Task: estimate the harmonic transition-state theory on RPBE//rev-vdW-DF2 result for the elementary step MoO2Cl* + * → MoO2* + Cl* on Mo5Si3(110) with Si termination (remark: the saddle is mainly another motion than the bond's breaking).
Answer: log10 of the rate constant of the forward reaction in s⁻¹ at 200 °C 7.6, log10 of the rate constant of the forward reaction in s⁻¹ at 300 °C 8.6, log10 of the rate constant of the forward reaction in s⁻¹ at 400 °C 9.3 and log10 of the reverse rate constant in s⁻¹ at 300 °C, per site at unit coverages 4.9

Q: What does r²SCAN give for an In atom (bonded to 5 O at 2.08 to 2.24 Å) in amorphous indium-zinc oxide (1:2 In:Zn) (quenched structure 2, no defects) (remark: such values missed their lab check, which had only other elements; a learned potential made the glass)?
A: The ¹¹⁵In NQCC (C_Q) is 188 MHz and the EFG asymmetry parameter η is 0.81.

Q: What does r2SCAN ΔSCF on r2SCAN+rVV10 geometries give for a C atom (bonded to 2 H and 2 C; C-C 1.51 to 1.52 Å) of intact adsorbed BuSH on pristine rhodium (111) substrate (1.01 nm⁻² coverage) (remark: not checked against measurements; at best metastable, as a reacted form is lower)?
A: The core-level C 1s binding-energy shift (relative to C bonded to 2 H and 2 C in gaseous BuSH, 1.52 and 1.53 Å from its heavy neighbours, after adding the adsorbate-free surface's work function) is -0.75 eV, the initial-state part of the C 1s shift (relative to C bonded to 2 H and 2 C in gaseous BuSH, 1.52 and 1.53 Å from its heavy neighbours, after adding the adsorbate-free surface's work function) is 1.44 eV and the final-state (screening) part of the C 1s shift (relative to C bonded to 2 H and 2 C in gaseous BuSH, 1.52 and 1.53 Å from its heavy neighbours, after adding the adsorbate-free surface's work function) is -2.19 eV.

Task: estimate the GGA-PBEsol result for magnesium and silicon co-doped AlN, rocksalt phase, at 25% and 25% of the cation sites, respectively (zero stress, one Al24Mg12Si12N48 special quasirandom structure (SQS)) (remark: not checked against measurements).
Answer: a lattice parameter 4.067 Å

Task: estimate the HSE06 on r2SCAN geometries result for an In atom (neighbours O at 2.08, 2.10, 2.12, 2.18, 2.21 and 2.51 Å; nearest metal Ga at 2.80 Å; 2.24 Å from the defect) at an O vacancy (charge +1; the missing O was bonded to 1 In and 2 Ga; nearest metals Ga at 1.5 Å, Ga at 1.8 Å, In at 2.2 Å, Ga at 3.4 Å and In at 3.4 Å) in In-Ga-Zn oxide (amorphous, 1:4:1 metal atomic ratio) (remark: not checked against measurements; a learned potential made the glass; this method's Ga and In couplings were 30 to 70% too small in two measured radicals; the isotropic part lacks core polarization; this form is never the stable one in HSE06).
Answer: ¹¹⁵In Fermi contact hyperfine coupling -38.9 MHz, ¹¹⁵In HFCC (smallest-magnitude principal component) -37.1 MHz, ¹¹⁵In A-tensor principal value (middle by absolute value) -39.0 MHz and largest-magnitude eigenvalue of the In-115 hyperfine matrix -40.4 MHz

Q: What does r2SCAN+rVV10//PBE0-D3(BJ) give for the gas-phase reaction AlF → Al + F (remark: not checked against measurements)?
A: The reaction enthalpy at 298 K is 668.0 kJ mol⁻¹.

Q: What does DD-PBE0 on HSE06 geometries give for interstitial O next to interstitial O in 4H-SiC (P63mc) (4H polytype, charge +1, spin 1/2, about Cs symmetry, nucleus: C with 4 Si at 1.86 to 1.93 Å, 2.93 Å from the atom with the most spin) (remark: this charge is never the stable one)?
A: The isotropic ¹³C hyperfine coupling constant is 12.9 MHz, the dipolar part of the ¹³C hyperfine interaction, (A∥ − A_iso)/2 is 2.52 MHz and the spin-up minus spin-down electron count in the atom's Voronoi cell is 0.023 electrons.

Task: estimate the r2SCAN+rVV10 result for a C atom (bonded to H, 2 C and Sr; one of 10 alike) of gaseous bis(cyclopentadienyl)strontium (SrCp2) (isolated molecule).
Answer: internuclear distance of the carbon-hydrogen bond 1.08 Å, C-C bond distance 1.41 Å and internuclear distance of the carbon-strontium bond 2.78 Å

Q: What does r2SCAN+rVV10 give for the reaction Si-H + HCl → Si-Cl + H2 of one molecule with one Si-H bond in a-SiCN:H with 39 at.% H (modeled as Si36N22C28H54) (at a 1.49 Å scissile bond chosen as representative, where the attacked silicon has 1 H, 2 N and 1 C ligands and the leaving hydrogen binds 1 Si) (remark: this method missed its lab check on reaction energies; the glass is a bond-switching model)?
A: The net reaction energy (zero at infinitely separated molecule and glass, byproduct evolved as free gas, exothermic negative) is -0.93 eV.

Task: estimate the PBE0-D3(BJ) result for gaseous WF5(NCO).
Answer: d(W-F), centre to ligand 1.838 Å, d(W-N), centre to ligand 1.921 Å, intrinsic atomic orbital (IAO) charge of the central W atom 2.37 e and QTAIM charge on the central W 3.48 e

Q: What does a collision-limit estimate on ωB97M(2)//PBE0-D3(BJ) give for the gas-phase reaction Cr(CO)5(PEt3) → Cr(CO)4(PEt3) + CO (remark: not checked against measurements)?
A: The log₁₀ of the upper-bound high-pressure-limit rate coefficient in s⁻¹ at 200 °C is -2.6, the log₁₀ of the upper-bound high-pressure-limit rate coefficient in s⁻¹ at 300 °C is 1.1 and the log₁₀ of the upper-bound high-pressure-limit rate coefficient in s⁻¹ at 400 °C is 3.7.

Task: estimate the rev-vdW-DF2//r2SCAN+rVV10 result for SiHCl3 adsorbed on Si0.5Ge0.5(100)-(2×1) slab with one H adsorbed on each atom of the surface dimers (1.22 nm² supercell) (remark: not checked against measurements; one random arrangement of the alloy).
Answer: ΔE_ads for the molecularly adsorbed state (negative = stable) -0.31 eV

Q: What does r2SCAN+rVV10 on rev-vdW-DF2 geometries give for an ordered monolayer of the amine C8H19N (R-NH2 → RNH2*, R = octyl) on bare Co(0001) (3.81 molecules per nm², 1 per cell) (remark: not checked against measurements)?
A: The energy of reaction per attached molecule starting from the unfunctionalised substrate and the gas (negative if downhill) is -1.51 eV and the Φ_bare is 5.11 eV.

Q: What does r²SCAN give for the 180° domain wall on (100) in polar orthorhombic (Pca21) HfO2 (with the tetragonal pattern kept and the polar layers in register, strained across the polar axis by -1.5% along a and 0% along b) (remark: not checked against measurements)?
A: The wall energy is 248.8 mJ/m², the E_b for whole-wall migration by one step, oxygen staying within its cation tetrahedron is 102.7 mJ/m² and the polarization step across the wall, oxygen staying in its cation tetrahedron is 109.4 μC/cm2.

Task: estimate the r²SCAN result for an O atom (neighbours Ga at 1.83 Å (which has 4 O), Ga at 1.84 Å (4 O), Ga at 1.89 Å (3 O); 2.89 Å from the defect) at an O vacancy (charge +1; the missing O was bonded to 3 Ga; nearest metals Ga at 1.8 Å, Ga at 1.8 Å, Ga at 2.8 Å, Ga at 3.1 Å and Ga at 3.6 Å) in amorphous Ga2O3 (remark: not checked against measurements; a learned potential made the glass; this form is never the stable one in HSE06).
Answer: ¹⁷O a_iso -82.0 MHz, ¹⁷O hyperfine principal value (smallest in magnitude) -73.0 MHz, principal ¹⁷O HFCC (middle in magnitude) -73.0 MHz and ¹⁷O HFC tensor principal value of greatest magnitude -101 MHz

Task: estimate the r2SCAN+rVV10 on rescaled rev-vdW-DF2 geometries result for Ru in place of one Si atom 2.7 Å below the Si-terminated hexagonal MoSi2(10-11) surface (remark: the same calculation in rev-vdW-DF2 missed its lab check on pure metals).
Answer: substitution energy of Ru for Si relative to bulk Ru and bulk Si 1.57 eV and segregation energy ΔE_seg referenced to a like site 4.5 Å beneath the surface (negative values favour this site) -0.72 eV

Q: What does r2SCAN + Landauer transport give for Mn on the Al site at the (101)[010] symmetric tilt grain boundary of θ-CuAl2 (1.08 solute atoms/nm²) (remark: this method missed its lab check on pure metals' clean boundaries; a lower structure of the clean boundary exists; what a magnetic solute adds depends strongly on the functional; may not be converged)?
A: The segregation-induced change in GB specific resistance is 0.053 fΩ m², the area-normalized resistance is 0.722 fΩ m², the average electron reflection coefficient is 41.3 % and the specific Landauer conductance (per unit area) is 0.5729 ×10¹⁵ S/m².

Task: estimate the r2SCAN+rVV10 result for interstitial Ta in rhombohedral Sb2Te3 (R-3m) (remark: this charge state isn't settled).
Answer: Bader charge of the Ta atom in charge state +1 1.16 e

Q: What does rev-vdW-DF2//r2SCAN+rVV10 give for the etch step (*Si)2(*SiF)Si• + HCl(g) → (*Si)2(*SiF)SiCl + H(g) (the dangling bond taking Cl from HCl) on fluorine-passivated Si(100)-2×1 surface with one fluorine atom on each dimer atom (1.18 nm² surface cell) (remark: r2SCAN+rVV10 missed its lab check on barriers; semilocal DFT tends to lower or remove radicals' barriers)?
A: The barrier height ΔE‡ above the adsorbed pre-reaction complex is 0.87 eV, the barrier height relative to the separated reactants is 0.59 eV, the reverse activation energy relative to the adsorbed products is 0.12 eV and the max(E_later − E_earlier) over all pairs of states on the reaction pathway, desorption included is 0.87 eV.

Task: estimate the r2SCAN + Boltzmann transport result for fcc Cu(111) substrate with a thin melt-and-quench Si3N4 coating (layer loading 47 atoms per square nanometre, mean of 2 model structures, 89 Å² cell in plane) (remark: this method missed its lab check; a learned potential made the layer).
Answer: degree of diffuse electron scattering, 1 - p (0 when purely specular) 0.920 and Δρ·d per surface, thick-film limit 10.73 μΩ cm nm

Task: estimate the PBEsol ΔSCF on r2SCAN+rVV10 geometries result for a C atom (bonded to 3 H and C) of intact adsorbed acetic acid on amorphous Al2O3 surface at a coverage of 7.2 F atoms per nm² (0.90 nm⁻² coverage) (remark: its lab check passed, but had no case like this; one small patch, and a learned potential made the glass; the surface is metastable, as it has a lower form).
Answer: E_B(C 1s) (adsorbate-free surface E_vac = 0, calibrated to one experimental line) 292.59 eV

Task: estimate the r2SCAN+rVV10 result for the etch step Br2(g) → Br (on 1 Mg) + Br (on 1 O) (Br2 breaking its Br-Br bond) on (100) face of MgO with no preadsorbed species (1.41 nm² surface cell) (remark: charges from the smooth valence density).
Answer: net Bader charge on the Mg atom involved in the reaction at the transition state 1.68 e and net Bader charge on the O atom involved in the reaction at the transition state -1.17 e

Q: What does r2SCAN+rVV10 give for the etch step (*O)3Si(OH) + HF(g) + HF(g) → (*O)2SiF(OH) + *OH + HF(g) (HF breaking the Si-O back bond, with a second HF as the proton's relay) on amorphous SiO2 surface bearing 1.4 free OH groups per square nanometer (at the Si atom initially coordinated to four O atoms at 1.62, 1.63, 1.65 and 1.66 Å, breaking the 1.66 Å bond, 1.45 nm² supercell) (remark: one patch of a glass that a learned potential made; one site of one small amorphous model; the surface is metastable, as it has a lower form)?
A: The newly formed Si–F bond distance in the product state is 1.60 Å and the newly formed O–H bond distance in the product state is 0.96 Å.

Q: What does LAK on r2SCAN geometries give for an In atom (bonded to 5 O; to 6 O without the defect; 3.03 Å from the defect) at an O vacancy holding one H (charge -1; as H on metal; the missing O was bonded to 3 In and 1 Zn; nearest metals Zn at 1.5 Å, Zn at 1.7 Å, Zn at 1.8 Å, Zn at 2.4 Å and Zn at 3.2 Å) in amorphous InGaZnO4 (remark: such values missed their lab check, which had only other elements; a learned potential made the glass; metals trap two of the electrons, and in HSE06 such forms are almost never as stable as charge +1; includes a lasting rearrangement of the glass)?
A: The ¹¹⁵In NQCC (C_Q) is -249 MHz.

Task: estimate the GGA-PBEsol result for perovskite SrTiO3 with 1 Hf for Ti in 4 formula units ((111) film at +2% biaxial strain, space group P1, pseudocubic axes a ≤ b ≤ c) (remark: the same calculation in r2SCAN+rVV10 missed its lab check; for one orientation of the dopants; the cell is polar, so this may be a frozen ferroelectric's response; r2SCAN+rVV10 missed a lab check of how strain shifts anatase's soft mode; omits the quantum motion that keeps real SrTiO3 non-polar).
Answer: soft phonon frequency for polarization along a 40 cm-1, frequency of the soft mode polarized along b 148 cm-1, frequency of the c-polarised soft phonon 151 cm-1, fraction of the a-axis ionic permittivity due to the soft mode 0.27, soft-mode share of the b-axis lattice permittivity 0.14 and fractional soft-mode contribution to ε_ion along c 0.22

Task: estimate the HSE06 on r2SCAN+rVV10 geometries result for polar orthorhombic (Pca21) Hf0.5Zr0.5O2 with Bi on 12.5% of the cation sites and compensating vacancies on 3.12% of the O sites (stress-free, one quasi-random Hf14Zr14Bi4O62 cell, lowest unconstrained path found for polarization reversal in 32 formula units) (remark: not checked against measurements).
Answer: ferroelectric switching barrier 24.3 meV per formula unit

Task: estimate the r²SCAN result for an O atom (neighbours Ga at 1.84 Å (which has 4 O), In at 2.05 Å (3 O), In at 2.19 Å (5 O); 1.9 Å from the defect) at an O vacancy holding one H (charge 0; as H on metal; the missing O was bonded to 3 In and 1 Ga; nearest metals In at 1.6 Å, Ga at 2.2 Å, In at 2.3 Å, In at 3.3 Å and Ga at 3.6 Å) in amorphous indium-gallium oxide (1:1 In:Ga) (remark: a learned potential made the glass; this form is never the stable one in HSE06).
Answer: integrated s spin density within the atom's PAW sphere 0.004 electrons and spin-up minus spin-down p occupancy of the atom's PAW sphere 0.073 electrons

Task: estimate the transition-state theory on rev-vdW-DF2//r2SCAN+rVV10 result for the reaction Ta(NtBu)(NMe2)3 → Ta(NtBu)(NMe2)2* + NMe2* (Ta(NtBu)(NMe2)3 = (tert-butylimido)tris(dimethylamido)tantalum) on bare Ru(0001) (1.01 nm² cell, gas at 10 Pa) (remark: this method missed its lab check on sticking probabilities; crowded by its periodic images; the product can fall back, so it assumes a further step that takes 1 s).
Answer: log₁₀ of the net reaction rate per surface site (s⁻¹) at 150 °C, side reactions ignored 4.1, log₁₀ of the net reaction rate per surface site (s⁻¹) at 250 °C, side reactions ignored 3.9, log₁₀ of the net reaction rate per surface site (s⁻¹) at 350 °C, side reactions ignored 3.7 and log₁₀ of the net reaction rate per surface site (s⁻¹) at 450 °C, side reactions ignored 3.4

Task: estimate the HSE result for an O atom (bonded to 2 Si at 1.62 Å with an angle of 153°; 5.3 Å into the amorphous SiO2 from the interface) in a stack of nitrided SiO2 on Si0.75Ge0.25(110) strained to Si (remark: one small model of the interface).
Answer: ground-state IAO charge of O -0.91 e

Task: estimate the r2SCAN+rVV10 result for the reaction O-H* + GeCl4 → O-GeCl3* + HCl on amorphous Si2N2O (1.7 NH2/nm², 3.4 OH/nm², 3.4 NH/nm²) (1.18 nm² supercell) (remark: not checked against measurements; its edge-sharing tetrahedra may be unusually reactive; one patch of a glass that a learned potential made; the adsorbed by-product has given its proton to another atom; the slab has a lower form).
Answer: energy of the adsorbed products relative to the separated reactants -0.56 eV and by-product desorption energy 0.45 eV

Q: What does r²SCAN give for wurtzite Al0.75Sc0.25N with 8.33% In on the cation sublattice (zero pressure, single Al32Sc12In4N48 SQS realization, uniform (no nucleation or domain walls) switching through the layered hexagonal structure) (remark: the same calculation in r2SCAN+rVV10 missed its lab check; real films switch at far lower fields)?
A: The ideal coercive field from the steepest point of the switching energy profile, forward is 20.9 MV/cm and the backward-switching intrinsic E_c, from the steepest gradient of the energy–polarization path is 19.8 MV/cm.

Q: What does r2SCAN+rVV10 give for a freestanding Hf0.5Zr0.5O2 membrane with (010) faces and 6 cation layers, derived from the centrosymmetric Pbcn polymorph (Miller indices referred to a 4.9 × 5.7 × 5.2 Å cell, alternating Hf and Zr planes, 2 H2O adsorbed per 26 Å² cell on each surface) (remark: not checked against measurements; it may have no barrier to the lower form; sensitive to the arrangement of H; only metastable)?
A: The average net cation charge from Bader analysis in cation layer 1, counted from the termination with the higher vacuum level is 2.68 e, the average net cation charge from Bader analysis in cation layer 2, counted from the termination with the higher vacuum level is 2.68 e, the average net cation charge from Bader analysis in cation layer 3, counted from the termination with the higher vacuum level is 2.68 e, the average net cation charge from Bader analysis in cation layer 4, counted from the termination with the higher vacuum level is 2.68 e, the average net cation charge from Bader analysis in cation layer 5, counted from the termination with the higher vacuum level is 2.68 e and the average net cation charge from Bader analysis in cation layer 6, counted from the termination with the higher vacuum level is 2.68 e.